DFT results

Compound & Space group & System & Theory & Remark & Result \\
\hline
Ta2C & P-3m1 & Rh on C's site & optB86b-vdW on r2SCAN geometries & not checked against measurements & solution energy of Rh relative to bulk Rh and diamond 6.25 eV \\
Pd2Si & P-62m & Os on Pd's site, the lowest of the inequivalent sites & DFT (r2SCAN) & not checked against measurements & solution energy of Os relative to bulk Os and bulk Pd 1.52 eV \\
Ti5Si3 & P63/mcm & Cl trapped at a vacancy of Ti, the lowest of the inequivalent Ti sites, Cl next to 5 Ti, including the vacancy's formation, Cl taken from Cl2 gas, removed Ti referred to the pure element & DFT (r2SCAN) & not checked against measurements; a site further from the vacancy may bind it more & E$_{sol}$ (no ZPE) 1.10 eV; ZPE-corrected solution energy 1.14 eV \\
TiSi & Pnma & substitutional germanium impurity at the titanium site, Δμ$_{i}$ ≤ 0 and vacancy E$_{f}$ ≥ 0 as the only bounds on the rich limits, no limits from other compounds & PBEsol on r2SCAN geometries & not checked against measurements & solution energy of Ge under Ti-rich conditions, relative to bulk Ge 4.03 eV; solution energy of Ge under Si-rich conditions, relative to bulk Ge 2.32 eV \\